Q: What does PBEsol give for In4Co in I4/m, tetragonal (in the Mg4Co lattice) (remark: without LO-TO splitting)?
A: The maximum zone-center phonon frequency (no LO-TO splitting) is 205 cm^-1.

Task: estimate the r2SCAN result for HfTiSnO6 in P312, trigonal (at 3 GPa).
Answer: lowest optical phonon frequency at Γ (imaginary shown as negative) 62.53 cm^-1, ⟨ε∞⟩ 5.033, mean long-wavelength refractive index 2.243 and Δn (ne − no) -0.207

Q: What does PBEsol give for SrCaAu2Ga2 in P-3m1 (+0.75% uniaxial strain along [1-100])?
A: The average volume per atom is 23 Å^3/atom.

Q: What does HSE06 give for Sc8CoIr in P-1, triclinic?
A: The theoretical band-gap energy is 0.0 eV.

Task: estimate the HSE06+BSE result for SrO2 in C2/c, monoclinic (at 2.5 GPa).
Answer: binding energy Eb of the lowest-energy direct exciton 2.444 eV, lowest optically allowed excitonic transition energy 4.782 eV and index of refraction n at a wavelength of 589 nm accounting for electron-hole attraction 1.869

Task: estimate the r2SCAN result for CsCl-type RuAl (shear strain of +4.5% between the [001] and [110] directions) (remark: without LO-TO splitting).
Answer: maximum zone-center phonon frequency (no LO-TO splitting) 355 cm^-1

Task: estimate the DD-PBE0 result for 6H-SiC ((0001) in-plane biaxial strain of +2.4%).
Answer: theoretical minimum vertical band gap 4.049 eV
Experimentally, unstrained SiC (3C, F-43m) has a smallest direct gap of 6.0 eV (298 K).

Task: estimate the LDA result for RbC2O2 in C2/m, monoclinic (remark: doubtful: it includes the strain energy of another functional's geometry).
Answer: ΔEf -1.2 eV per atom